DFT results

rev-vdW-DF2 predicts that manganese disulfide (space group P63mc) (-1.2% (0001) biaxial strain) has a DOS within ~0.2 eV of EF of 0.498 states/eV per atom, a spin polarisation near the Fermi level of -11.91 %, a largest single-site spin moment (m_max) of 2.690 μ_B, a MCA energy (positive for easy-axis anisotropy) of -0.021 meV/atom, a uniaxial magnetocrystalline anisotropy constant Ku (positive for easy axis) of -0.198 MJ/m³ and an orbital moment m_orb of the most strongly magnetic element of 0.000 μ_B. Measurements on unstrained MnS2 (Pa-3) find an ordered moment of 5 μB (for Mn, 4.2 K).

r²SCAN+D3(BJ) predicts that PS3F (space group Pc) (+1.2% biaxial strain in the (100) plane) has an atomic volume of 22.6 Å³/atom.

LDA predicts that C2H2N4O12 (space group P21/c) (+2.4% (010) biaxial strain) has a theoretical minimum vertical band gap of 4.066 eV.

PBEsol predicts that CaCrMoO6 (space group Cm) has a formation energy of -2.23 eV per atom.

r²SCAN+D3(BJ) gives C4H8N2S2 (space group C2/c) (6 GPa) an electron band mass of 1.63 m_0.

LDA predicts that 1T-silicon ditelluride (space group P-3m1) (-1.5% strain applied along the [11-20] axis) has a theoretical energy gap of 0.00 eV.

rev-vdW-DF2 predicts that Hf3SnSe7Te (space group P3m1) has an atomic volume of 26.0 Å³/atom.

r²SCAN gives Fe7RhSi4V4 (space group P-43m) (remark: doubtful) a lowest optical phonon frequency at Γ (imaginary shown as negative) of -391.7 cm^-1.